HSE06 hybrid DFT predicts that strontium on the aluminum site in 2H-aluminum nitride (charge +2, spin 3/2, about Cs symmetry, nucleus: N with 3 Al at 1.90 to 1.94 Å and 1 Sr at 2.30 Å, with the most spin, mean of 3 alike) (remark: the ground state is unsure) has an isotropic ¹⁴N hfcc of 8.04 MHz, an axial part b of the ¹⁴N hyperfine interaction (A∥ = a_iso + 2b) of 11.9 MHz, an e²Qq/h (¹⁴N) of 5.05 MHz, an asymmetry of the EFG tensor of 0.02, an atomic spin population (Voronoi partitioning) of 0.751 electrons and a net s-electron spin within the atom's projector augmented-wave sphere of 0.018 electrons.
HSE06 hybrid DFT gives a pair made of a vacant nitrogen site and beryllium on the gallium site in hexagonal gallium(III) nitride (charge +1, spin 1/2, about C3v symmetry, nucleus: N with 4 Ga at 1.90 to 1.98 Å, 1.9 Å from the atom with the most spin, mean of 6 alike) (remark: this charge is never the stable one) an isotropic ¹⁴N hfcc of 4.26 MHz, an axial part b of the ¹⁴N hyperfine interaction (A∥ = a_iso + 2b) of 1.27 MHz, an e²Qq/h (¹⁴N) of 0.61 MHz, an asymmetry of the EFG tensor of 0.49, an atomic spin population (Voronoi partitioning) of 0.024 electrons and a net s-electron spin within the atom's projector augmented-wave sphere of 0.002 electrons.